First-principles data

compound & space group & functional & remark & excess enthalpy over a mechanical mixture of Im-3m AgTe3 and Im-3m AgSe3 [meV/atom] \\
\hline
AgTeSe2 & No. 139 & PET-OMAD-S (machine-learned potential) & doubtful: the cell and its end members may not have kept one structure & -6.969 \\